DFT results

* BaZn₂Si₂O₇ (Cmcm, no. 63): r2SCAN zz component of the Ba electric-field-gradient tensor in its principal axis system 15.4 ×10²¹ V/m², ηQ(Ba) 0.27, magnitude of e²qQ/h at the Ba site 87.7 MHz, Ba NQR frequency ν_NQR (highest line) 44.4 MHz, zz component of the Zn electric-field-gradient tensor in its principal axis system 1.17 ×10²¹ V/m², ηQ(Zn) 0.84
* Sc₂RhSn (P4/mmm, no. 123): r2SCAN zz component of the Sc electric-field-gradient tensor in its principal axis system -0.14 ×10²¹ V/m², ηQ(Sc) 0.00, magnitude of e²qQ/h at the Sc site 0.758 MHz, Sc NQR frequency ν_NQR (highest line) 0.162 MHz, zz component of the Rh electric-field-gradient tensor in its principal axis system 2.09 ×10²¹ V/m², ηQ(Rh) 0.00
* Na2Cr(AsO4)(CO3) (P21/m): r2SCAN+U zz component of the Na electric-field-gradient tensor in its principal axis system 1.24 ×10²¹ V/m², ηQ(Na) 0.61, magnitude of e²qQ/h at the Na site 3.11 MHz, Na NQR frequency ν_NQR (highest line) 1.65 MHz, zz component of the Cr electric-field-gradient tensor in its principal axis system 0.65 ×10²¹ V/m², ηQ(Cr) 0.16
* SrScO(AsO₄) (C2/c, no. 15): r2SCAN zz component of the Sr electric-field-gradient tensor in its principal axis system 10.2 ×10²¹ V/m², ηQ(Sr) 0.92, magnitude of e²qQ/h at the Sr site 75.2 MHz, Sr NQR frequency ν_NQR (highest line) 11.6 MHz, zz component of the Sc electric-field-gradient tensor in its principal axis system -13.0 ×10²¹ V/m², ηQ(Sc) 0.12
* LiGa₄AlTe₈ (P4̄2m, no. 111): r2SCAN+rVV10 zz component of the Li electric-field-gradient tensor in its principal axis system -0.057 ×10²¹ V/m², ηQ(Li) 0.00, magnitude of e²qQ/h at the Li site 0.055 MHz, Li NQR frequency ν_NQR (highest line) 0.028 MHz, zz component of the Ga electric-field-gradient tensor in its principal axis system -3.79 ×10²¹ V/m², ηQ(Ga) 0.77
* TiMo₅Si₂ (P4̄m2, no. 115): r2SCAN zz component of the Ti electric-field-gradient tensor in its principal axis system 0.59 ×10²¹ V/m², ηQ(Ti) 0.00, magnitude of e²qQ/h at the Ti site 3.51 MHz, Ti NQR frequency ν_NQR (highest line) 0.753 MHz, zz component of the Si electric-field-gradient tensor in its principal axis system -0.46 ×10²¹ V/m², ηQ(Si) 0.84
* K₂Hf(OH)₆ (R3̄, no. 148): r2SCAN+rVV10 zz component of the K electric-field-gradient tensor in its principal axis system -1.43 ×10²¹ V/m², ηQ(K) 0.00, magnitude of e²qQ/h at the K site 2.08 MHz, K NQR frequency ν_NQR (highest line) 1.04 MHz, zz component of the Hf electric-field-gradient tensor in its principal axis system -6.18 ×10²¹ V/m², ηQ(Hf) 0.00
* TiNb2B2 (P4/mbm): r2SCAN zz component of the Ti electric-field-gradient tensor in its principal axis system 3.02 ×10²¹ V/m², ηQ(Ti) 0.00, magnitude of e²qQ/h at the Ti site 18.0 MHz, Ti NQR frequency ν_NQR (highest line) 3.86 MHz, zz component of the Nb electric-field-gradient tensor in its principal axis system 5.63 ×10²¹ V/m², ηQ(Nb) 0.43
* Sr₂AgAuBi₂ (P3m1, no. 156): r2SCAN+rVV10 zz component of the Ag electric-field-gradient tensor in its principal axis system 13.7 ×10²¹ V/m², ηQ(Ag) 0.00
* C₂H₆KO₁₀P₂V₂ (P1̄, no. 2): r2SCAN+U+rVV10 zz component of the K electric-field-gradient tensor in its principal axis system -0.91 ×10²¹ V/m², ηQ(K) 0.85, magnitude of e²qQ/h at the K site 1.33 MHz, K NQR frequency ν_NQR (highest line) 0.740 MHz
* MnNi2Ir6 (P-1): r2SCAN zz component of the Mn electric-field-gradient tensor in its principal axis system 1.10 ×10²¹ V/m², ηQ(Mn) 0.78, magnitude of e²qQ/h at the Mn site 8.81 MHz, Mn NQR frequency ν_NQR (highest line) 2.42 MHz
* CaY₃Mn₄Si₄ (P4mm, no. 99): r2SCAN zz component of the Ca electric-field-gradient tensor in its principal axis system 0.24 ×10²¹ V/m², ηQ(Ca) 0.00, magnitude of e²qQ/h at the Ca site 0.232 MHz, Ca NQR frequency ν_NQR (highest line) 0.050 MHz
* La₃IrPd (C2/m, no. 12): r2SCAN zz component of the Pd electric-field-gradient tensor in its principal axis system 6.57 ×10²¹ V/m², ηQ(Pd) 0.91, magnitude of e²qQ/h at the Pd site 105 MHz, Pd NQR frequency ν_NQR (highest line) 28.1 MHz
* Th3P4-type Nd₃S₄: r2SCAN zz component of the S electric-field-gradient tensor in its principal axis system 1.70 ×10²¹ V/m², ηQ(S) 0.00, magnitude of e²qQ/h at the S site 2.85 MHz, S NQR frequency ν_NQR (highest line) 1.43 MHz
* YZnIn (P6₃mc, no. 186): r2SCAN zz component of the Y electric-field-gradient tensor in its principal axis system -3.55 ×10²¹ V/m², ηQ(Y) 0.00, zz component of the Zn electric-field-gradient tensor in its principal axis system 2.64 ×10²¹ V/m², ηQ(Zn) 0.00, magnitude of e²qQ/h at the Zn site 7.79 MHz, Zn NQR frequency ν_NQR (highest line) 2.34 MHz
* CaAlGe (P-6m2): r2SCAN zz component of the Ca electric-field-gradient tensor in its principal axis system 0.79 ×10²¹ V/m², ηQ(Ca) 0.00, magnitude of e²qQ/h at the Ca site 0.779 MHz, Ca NQR frequency ν_NQR (highest line) 0.167 MHz, zz component of the Al electric-field-gradient tensor in its principal axis system 0.48 ×10²¹ V/m², ηQ(Al) 0.00
* K₂NiSe₂ (Immm, no. 71): r2SCAN+rVV10 zz component of the K electric-field-gradient tensor in its principal axis system 2.06 ×10²¹ V/m², ηQ(K) 0.33, magnitude of e²qQ/h at the K site 3.01 MHz, K NQR frequency ν_NQR (highest line) 1.53 MHz, zz component of the Ni electric-field-gradient tensor in its principal axis system -13.5 ×10²¹ V/m², ηQ(Ni) 0.01
* YOF (yttrium oxyfluoride) (Pnma, no. 62): r2SCAN zz component of the F electric-field-gradient tensor in its principal axis system -3.07 ×10²¹ V/m², ηQ(F) 0.29
* CrSnSe₄ (C2/m, no. 12): r2SCAN+rVV10 zz component of the Cr electric-field-gradient tensor in its principal axis system -1.37 ×10²¹ V/m², ηQ(Cr) 0.30, magnitude of e²qQ/h at the Cr site 4.96 MHz, Cr NQR frequency ν_NQR (highest line) 2.52 MHz, zz component of the Sn electric-field-gradient tensor in its principal axis system -1.66 ×10²¹ V/m², ηQ(Sn) 0.92
* Ni₂Rh₂Ir (R3̄m, no. 166): r2SCAN zz component of the Ni electric-field-gradient tensor in its principal axis system 1.11 ×10²¹ V/m², ηQ(Ni) 0.00, magnitude of e²qQ/h at the Ni site 4.35 MHz, Ni NQR frequency ν_NQR (highest line) 2.17 MHz, zz component of the Rh electric-field-gradient tensor in its principal axis system -1.61 ×10²¹ V/m², ηQ(Rh) 0.00
* K₄Mo₂O₆S₂·3H₂O (C2/c, no. 15): r2SCAN zz component of the Mo electric-field-gradient tensor in its principal axis system -4.21 ×10²¹ V/m², ηQ(Mo) 0.66, magnitude of e²qQ/h at the Mo site 2.24 MHz, Mo NQR frequency ν_NQR (highest line) 0.628 MHz, zz component of the S electric-field-gradient tensor in its principal axis system 4.24 ×10²¹ V/m², ηQ(S) 0.21
* Cr₂AgAu₉ (P4/mmm, no. 123): r2SCAN zz component of the Cr electric-field-gradient tensor in its principal axis system -0.15 ×10²¹ V/m², ηQ(Cr) 0.00, magnitude of e²qQ/h at the Cr site 0.530 MHz, Cr NQR frequency ν_NQR (highest line) 0.265 MHz, zz component of the Ag electric-field-gradient tensor in its principal axis system 0.33 ×10²¹ V/m², ηQ(Ag) 0.00
* Rh2PdSb (P4/mmm): r2SCAN zz component of the Sb electric-field-gradient tensor in its principal axis system -4.22 ×10²¹ V/m², ηQ(Sb) 0.00, magnitude of e²qQ/h at the Sb site 55.4 MHz, Sb NQR frequency ν_NQR (highest line) 16.6 MHz
* Cd(NH₃)₂Cl₂ (diamminecadmium chloride) (C2/m, no. 12): r2SCAN+rVV10 zz component of the Cl electric-field-gradient tensor in its principal axis system -5.19 ×10²¹ V/m², ηQ(Cl) 0.30, magnitude of e²qQ/h at the Cl site 10.3 MHz, Cl NQR frequency ν_NQR (highest line) 5.20 MHz
* In₂UBr₂Cl₄ (C2/m, no. 12): r2SCAN+U zz component of the In electric-field-gradient tensor in its principal axis system -1.56 ×10²¹ V/m², ηQ(In) 0.72, magnitude of e²qQ/h at the In site 29.1 MHz, In NQR frequency ν_NQR (highest line) 4.64 MHz, zz component of the Br electric-field-gradient tensor in its principal axis system 12.2 ×10²¹ V/m², ηQ(Br) 0.67
* AuInS₂ (P2/c, no. 13): r2SCAN zz component of the In electric-field-gradient tensor in its principal axis system -7.69 ×10²¹ V/m², ηQ(In) 0.05, magnitude of e²qQ/h at the In site 144 MHz, In NQR frequency ν_NQR (highest line) 23.9 MHz, zz component of the S electric-field-gradient tensor in its principal axis system 4.97 ×10²¹ V/m², ηQ(S) 0.58
* SrYIn₂ (P4/mmm, no. 123): r2SCAN zz component of the Sr electric-field-gradient tensor in its principal axis system -2.24 ×10²¹ V/m², ηQ(Sr) 0.00, magnitude of e²qQ/h at the Sr site 16.5 MHz, Sr NQR frequency ν_NQR (highest line) 2.75 MHz, zz component of the Y electric-field-gradient tensor in its principal axis system 4.53 ×10²¹ V/m², ηQ(Y) 0.00
* WGeAs (C2/m, no. 12): r2SCAN zz component of the As electric-field-gradient tensor in its principal axis system 14.2 ×10²¹ V/m², ηQ(As) 0.91, magnitude of e²qQ/h at the As site 107 MHz, As NQR frequency ν_NQR (highest line) 60.5 MHz
* Ca2Pd5Au12 (R-3m): r2SCAN zz component of the Ca electric-field-gradient tensor in its principal axis system 0.59 ×10²¹ V/m², ηQ(Ca) 0.00, magnitude of e²qQ/h at the Ca site 0.584 MHz, Ca NQR frequency ν_NQR (highest line) 0.125 MHz
* Cu3(AsF6)F6 (Im-3m): r2SCAN zz component of the Cu electric-field-gradient tensor in its principal axis system -10.5 ×10²¹ V/m², ηQ(Cu) 0.00, magnitude of e²qQ/h at the Cu site 55.7 MHz, Cu NQR frequency ν_NQR (highest line) 27.9 MHz, zz component of the As electric-field-gradient tensor in its principal axis system 0.00 ×10²¹ V/m²
* La4N2SeS2 (C2/m): r2SCAN+rVV10 zz component of the N electric-field-gradient tensor in its principal axis system -1.06 ×10²¹ V/m², ηQ(N) 0.68, magnitude of e²qQ/h at the N site 0.525 MHz, N NQR frequency ν_NQR (highest line) 0.483 MHz, zz component of the Se electric-field-gradient tensor in its principal axis system 3.03 ×10²¹ V/m², ηQ(Se) 0.80
* SrPdAl5 (P4/mmm): r2SCAN zz component of the Sr electric-field-gradient tensor in its principal axis system 1.61 ×10²¹ V/m², ηQ(Sr) 0.00, magnitude of e²qQ/h at the Sr site 11.9 MHz, Sr NQR frequency ν_NQR (highest line) 1.98 MHz, zz component of the Pd electric-field-gradient tensor in its principal axis system -0.94 ×10²¹ V/m², ηQ(Pd) 0.00